Y2MnTe7 (Cmmm) by r²SCAN+rVV10 -> formation energy from the elements -0.94 eV per atom